DFT results

r2SCAN gives an O atom (bonded to 1 Ga and 2 Zn; 1.97 Å from the defect) at interstitial H (charge -1; as a hydroxyl; nearest metals Zn at 2.4 Å, Zn at 2.4 Å, Ga at 2.5 Å, Zn at 2.9 Å and Zn at 3.1 Å) in Ga-Zn-O in the amorphous phase (Ga:Zn at. ratio 1:2) (remark: not checked against measurements; a learned potential made the glass; metals trap two of the electrons, and in HSE06 such forms are almost never as stable as charge +1; includes a lasting rearrangement of the glass; without the cell's charged background, about 0.2 eV higher per unit of positive charge; with the core hole its sign may differ) an initial-state O 1s core-level binding energy shift relative to the O average in the defect-free film of -0.33 eV and an O 1s BE shift (initial state only, same atom, defective minus pristine) of 0.28 eV.
HSE06-D3//r²SCAN+rVV10 predicts that trisilylamine adsorbed on amorphous HfO2 with 6.7 F per nm² (not dissociated, surface concentration 0.84E14 cm-2) (remark: not checked against measurements; one small patch, and a learned potential made the glass; the surface is metastable, as it has a lower form) has an adsorption energy, negative when adsorption is favourable of -1.31 eV.